Calculated properties

r2SCAN on HSE06 geometries gives a N-on-Ga antisite (N_Ga) in wurtzite GaN (space group P6_3mc, no. 186) (charge -1, spin 1/2, about Cs symmetry, nucleus: Ga with 4 N at 1.92 to 1.99 Å, 2.75 Å from the atom with the most spin, mean of 2 alike) (remark: the isotropic part lacks core polarization; in a test radical the isotropic part was over 25% off the all-electron value) an isotropic ⁶⁹Ga hyperfine coupling a of 198 MHz and an axial ⁶⁹Ga hyperfine coupling b (A∥ = a + 2b) of 10.3 MHz. LAK on r2SCAN geometries gives a Ga atom (bonded to 4 O at 1.84 to 1.88 Å) in amorphous InGaZnO4 (defect-free, quenched sample 2) (remark: such values missed their lab check; a learned potential made the glass) a quadrupole coupling C_Q of ⁷¹Ga of -15.1 MHz. harmonic transition-state theory on RPBE//rev-vdW-DF2 predicts that the reaction cyclo[C(CH2CH3)(SiCl3)CHCHCHCH]* → cyclo[C(CH2CH3)(SiCl2)CHCHCHCH]* + Cl* on Si-terminated NiSi2(111) has a log10 of the backward rate constant in s⁻¹ (300 °C, per site at unit coverages) of -3.2 and a log10 of the reaction probability per collision from the gas (300 °C) of -21.8. ωB97X-D3(BJ) predicts that gaseous Ni(CO)(PF3) (name: carbonyl(trifluorophosphine)nickel) has a zero-point energy of 0.494 eV, a lowest harmonic wavenumber of 15 cm-1 and a highest harmonic wavenumber of 2161 cm-1. ωB97M-V/C-PCM//B3LYP-D4 gives Si-C bond breaking in the Si(OH)3-C(SiH3)3 model cluster for SiC or SiCO (etch species: OH⁻, solvent: water) (1 M etchant, 3 more waters treated explicitly, associative channel) (remark: this method missed its lab check) a Gibbs energy of the reactant complex relative to the separated reactants (25 °C) of -23.9 kJ/mol, a Gibbs energy of the first transition state relative to the separated reactants (Si-O forms, 25 °C) of 33.0 kJ/mol, a Gibbs energy of the intermediate relative to the separated reactants (adduct, 25 °C) of 12.5 kJ/mol, a Gibbs energy of the second transition state relative to the separated reactants (Si-C breaks and H transfer, 25 °C) of 38.3 kJ/mol and a Gibbs energy of the product complex relative to the separated reactants (25 °C) of -77.9 kJ/mol. PBEsol on HSE06 geometries predicts that Hf on the Si site (Hf_Si) in β-Si3N4 (space group P6_3/m, no. 176) (charge -1, spin 1/2, about Cs symmetry, nucleus: Si with 4 N at 1.67 to 1.74 Å, 3.24 Å from the atom with the most spin) has a net spin on the atom (in its Voronoi cell) of 0.004 electrons. HSE06 ΔSCF on r2SCAN+rVV10 geometries predicts that a surface Hf atom (bonded to 6 O, and to Cl of the adsorbate; 0.9 Å below the adsorbate-free surface's top heavy atom) beside the adsorbed product of the step MoO2Cl2 → MoO2Cl* + Cl* on bare monoclinic HfO2(-111) (coverage 0.76 per nm²) (remark: its lab check passed, but had no case like this; the product may have lower forms; less sure for a transition metal in a compound) has a core-level Hf 4f7/2 binding-energy shift (relative to the substrate's own line) of 0.52 eV. r²SCAN gives the Al adatom on Al/Mo-terminated A15 Mo3Al(100) (ideal cut, lowest-energy termination) (remark: this method missed its lab check on pure metals' adatoms; may include the magnetism of the slab's underside; uses lower magnetic states in which it wasn't relaxed; this ideal face wouldn't be stable in equilibrium) a migration barrier (along the slower of two perpendicular surface axes) of 1.33 eV and a migration barrier (along the faster of two perpendicular surface axes) of 1.22 eV.